{"compound": "one H trapped in an O vacancy in amorphous InGaZnO4", "method": "DFT-HSE06", "remark": "a learned potential made the glass; not checked against measurements", "site-to-site standard deviation of the H incorporation energy into the vacancy from H2 gas, per H, q = 0 (empty) and q = +1 (filled), E_F at the CBM [eV]": 0.36, "site-to-site standard deviation of the H incorporation energy into the vacancy from H2 gas, per H, q = +2 (empty) and q = +1 (filled), E_F at the CBM [eV]": 0.43}
{"compound": "an O vacancy holding two H in amorphous In-Zn oxide (In:Zn = 5:1)", "method": "HSE06 (relaxed in HSE06)", "remark": "a learned potential made the glass; not checked against measurements", "site-to-site standard deviation of the H incorporation energy into the vacancy from H2 gas, per H, q = +2 (empty) and q = 0 (filled), E_F at the CBM [eV]": 0.25, "site-to-site standard deviation of the H incorporation energy into the vacancy from H2 gas, per H, q = 0 (empty) and q = 0 (filled), E_F at the CBM [eV]": 0.54}
{"compound": "two H at a single O vacancy site in amorphous Ga Zn oxide with Ga and Zn in the atomic ratio 1:2", "method": "HSE06 (relaxed in HSE06)", "remark": "a learned potential made the glass; not checked against measurements", "site-to-site standard deviation of the H incorporation energy into the vacancy from H2 gas, per H, q = 0 (empty) and q = 0 (filled), E_F at the CBM [eV]": 0.24, "site-to-site standard deviation of the H incorporation energy into the vacancy from H2 gas, per H, q = +2 (empty) and q = 0 (filled), E_F at the CBM [eV]": 0.31}
{"compound": "one H trapped in an O vacancy in amorphous Ga2O3", "method": "HISS", "remark": "a learned potential made the glass; not checked against measurements", "site-to-site standard deviation of the H incorporation energy into the vacancy from H2 gas, per H, q = 0 (empty) and q = +1 (filled), E_F at the CBM [eV]": 0.40, "site-to-site standard deviation of the H incorporation energy into the vacancy from H2 gas, per H, q = +2 (empty) and q = +1 (filled), E_F at the CBM [eV]": 0.51}
{"compound": "an O vacancy holding one H in amorphous In-Ga oxide (In:Ga = 1:2)", "method": "DFT-HSE06", "remark": "a learned potential made the glass; not checked against measurements", "site-to-site standard deviation of the H incorporation energy into the vacancy from H2 gas, per H, q = 0 (empty) and q = +1 (filled), E_F at the CBM [eV]": 0.36, "site-to-site standard deviation of the H incorporation energy into the vacancy from H2 gas, per H, q = +2 (empty) and q = +1 (filled), E_F at the CBM [eV]": 0.62}
{"compound": "O vacancy occupied by a single H atom in amorphous In-Sn-Zn-O (In:Sn:Zn = 3:1:2)", "method": "HSE06 (relaxed in HSE06)", "remark": "a learned potential made the glass; not checked against measurements", "site-to-site standard deviation of the H incorporation energy into the vacancy from H2 gas, per H, q = 0 (empty) and q = +1 (filled), E_F at the CBM [eV]": 0.37}
{"compound": "single H substituting for one O in amorphous In–Zn oxide of composition In:Zn = 1:5", "method": "DD-PBE0", "remark": "a learned potential made the glass; not checked against measurements", "site-to-site standard deviation of the H incorporation energy into the vacancy from H2 gas, per H, q = 0 (empty) and q = +1 (filled), E_F at the CBM [eV]": 0.32, "site-to-site standard deviation of the H incorporation energy into the vacancy from H2 gas, per H, q = +2 (empty) and q = +1 (filled), E_F at the CBM [eV]": 0.44}
{"compound": "O vacancy occupied by a single H atom in amorphous In-Ga-Zn-O (In:Ga:Zn = 2:1:1)", "method": "DFT-HSE06", "remark": "a learned potential made the glass; not checked against measurements", "site-to-site standard deviation of the H incorporation energy into the vacancy from H2 gas, per H, q = 0 (empty) and q = +1 (filled), E_F at the CBM [eV]": 0.33, "site-to-site standard deviation of the H incorporation energy into the vacancy from H2 gas, per H, q = +2 (empty) and q = +1 (filled), E_F at the CBM [eV]": 0.39}
{"compound": "single H substituting for one O in amorphous In–Zn oxide of composition In:Zn = 1:1", "method": "HISS", "remark": "a learned potential made the glass; not checked against measurements", "site-to-site standard deviation of the H incorporation energy into the vacancy from H2 gas, per H, q = 0 (empty) and q = +1 (filled), E_F at the CBM [eV]": 0.37, "site-to-site standard deviation of the H incorporation energy into the vacancy from H2 gas, per H, q = +2 (empty) and q = +1 (filled), E_F at the CBM [eV]": 0.42}
{"compound": "an O vacancy holding two H in amorphous In-Ga-Zn oxide (In:Ga:Zn = 1:1:4)", "method": "DFT-r2SCAN", "remark": "a learned potential made the glass; not checked against measurements", "site-to-site standard deviation of the H incorporation energy into the vacancy from H2 gas, per H, q = 0 (empty) and q = 0 (filled), E_F at the CBM [eV]": 0.18, "site-to-site standard deviation of the H incorporation energy into the vacancy from H2 gas, per H, q = +2 (empty) and q = 0 (filled), E_F at the CBM [eV]": 0.19}
{"compound": "two H at a single O vacancy site in amorphous In Zn oxide with In and Zn in the atomic ratio 1:2", "method": "DD-PBE0", "remark": "a learned potential made the glass; not checked against measurements", "site-to-site standard deviation of the H incorporation energy into the vacancy from H2 gas, per H, q = 0 (empty) and q = 0 (filled), E_F at the CBM [eV]": 0.06, "site-to-site standard deviation of the H incorporation energy into the vacancy from H2 gas, per H, q = +2 (empty) and q = 0 (filled), E_F at the CBM [eV]": 0.60}
{"compound": "O vacancy occupied by a single H atom in amorphous In-Ga-Zn-O (In:Ga:Zn = 2:3:1)", "method": "DFT-HSE06", "remark": "a learned potential made the glass; not checked against measurements", "site-to-site standard deviation of the H incorporation energy into the vacancy from H2 gas, per H, q = 0 (empty) and q = +1 (filled), E_F at the CBM [eV]": 0.40, "site-to-site standard deviation of the H incorporation energy into the vacancy from H2 gas, per H, q = +2 (empty) and q = +1 (filled), E_F at the CBM [eV]": 0.55}
{"compound": "two H at a single O vacancy site in amorphous In Ga oxide with In and Ga in the atomic ratio 2:1", "method": "DD-PBE0", "remark": "a learned potential made the glass; not checked against measurements; only 4 of 8 sites gave a value", "site-to-site standard deviation of the H incorporation energy into the vacancy from H2 gas, per H, q = 0 (empty) and q = 0 (filled), E_F at the CBM [eV]": 0.21, "site-to-site standard deviation of the H incorporation energy into the vacancy from H2 gas, per H, q = +2 (empty) and q = 0 (filled), E_F at the CBM [eV]": 0.19}
{"compound": "O vacancy occupied by a single H atom in amorphous In-Ga-Zn-O (In:Ga:Zn = 5:1:3)", "method": "DFT-HSE06", "remark": "a learned potential made the glass; not checked against measurements", "site-to-site standard deviation of the H incorporation energy into the vacancy from H2 gas, per H, q = 0 (empty) and q = +1 (filled), E_F at the CBM [eV]": 0.33, "site-to-site standard deviation of the H incorporation energy into the vacancy from H2 gas, per H, q = +2 (empty) and q = +1 (filled), E_F at the CBM [eV]": 0.27}
{"compound": "an O vacancy holding two H in amorphous In-Ga-Zn oxide (In:Ga:Zn = 3:2:1)", "method": "DD-PBE0", "remark": "a learned potential made the glass; not checked against measurements", "site-to-site standard deviation of the H incorporation energy into the vacancy from H2 gas, per H, q = 0 (empty) and q = 0 (filled), E_F at the CBM [eV]": 0.24, "site-to-site standard deviation of the H incorporation energy into the vacancy from H2 gas, per H, q = +2 (empty) and q = 0 (filled), E_F at the CBM [eV]": 0.28}
{"compound": "O vacancy occupied by a single H atom in amorphous In-Ga-Zn-O (In:Ga:Zn = 1:4:1)", "method": "HISS", "remark": "a learned potential made the glass; not checked against measurements", "site-to-site standard deviation of the H incorporation energy into the vacancy from H2 gas, per H, q = 0 (empty) and q = +1 (filled), E_F at the CBM [eV]": 0.45, "site-to-site standard deviation of the H incorporation energy into the vacancy from H2 gas, per H, q = +2 (empty) and q = +1 (filled), E_F at the CBM [eV]": 0.46}
{"compound": "an O vacancy holding two H in amorphous In-Ga-Zn oxide (In:Ga:Zn = 2:1:3)", "method": "HISS", "remark": "a learned potential made the glass; not checked against measurements", "site-to-site standard deviation of the H incorporation energy into the vacancy from H2 gas, per H, q = 0 (empty) and q = 0 (filled), E_F at the CBM [eV]": 0.35, "site-to-site standard deviation of the H incorporation energy into the vacancy from H2 gas, per H, q = +2 (empty) and q = 0 (filled), E_F at the CBM [eV]": 0.24}
{"compound": "O vacancy occupied by two H in amorphous In-Ga-Zn oxide with In:Ga:Zn = 3:1:1", "method": "DFT-r2SCAN", "remark": "a learned potential made the glass; not checked against measurements", "site-to-site standard deviation of the H incorporation energy into the vacancy from H2 gas, per H, q = 0 (empty) and q = 0 (filled), E_F at the CBM [eV]": 0.17, "site-to-site standard deviation of the H incorporation energy into the vacancy from H2 gas, per H, q = +2 (empty) and q = 0 (filled), E_F at the CBM [eV]": 0.37}
{"compound": "O vacancy occupied by a single H atom in amorphous In-Ga-Zn-O (In:Ga:Zn = 10:1:1)", "method": "HISS", "remark": "a learned potential made the glass; not checked against measurements", "site-to-site standard deviation of the H incorporation energy into the vacancy from H2 gas, per H, q = 0 (empty) and q = +1 (filled), E_F at the CBM [eV]": 0.42, "site-to-site standard deviation of the H incorporation energy into the vacancy from H2 gas, per H, q = +2 (empty) and q = +1 (filled), E_F at the CBM [eV]": 0.37}
{"compound": "O vacancy occupied by a single H atom in amorphous In-Ga-Zn-O (In:Ga:Zn = 1:3:2)", "method": "DD-PBE0", "remark": "a learned potential made the glass; not checked against measurements", "site-to-site standard deviation of the H incorporation energy into the vacancy from H2 gas, per H, q = 0 (empty) and q = +1 (filled), E_F at the CBM [eV]": 0.51, "site-to-site standard deviation of the H incorporation energy into the vacancy from H2 gas, per H, q = +2 (empty) and q = +1 (filled), E_F at the CBM [eV]": 0.60}